When an In atom (bonded to 6 O; 3.94 Å from the defect) at an O vacancy (charge +2; the missing O was bonded to 2 Ga and 1 Zn; nearest metals Ga at 2.1 Å, Ga at 2.7 Å, Zn at 2.7 Å, Ga at 3.4 Å and Zn at 3.9 Å) in a-InGaZnO4 (cooling rate 270 K/ps) is calculated with r²SCAN (remark: not checked against measurements; a learned potential made the glass; without the cell's charged background, about 0.2 eV higher per unit of positive charge; with the core hole its sign may differ), the initial-state In 1s binding-energy shift (relative to its element's mean in the defect-free film) is 0.12 eV and the initial-state In 1s binding-energy shift (relative to the same atom without the defect) is 0.13 eV.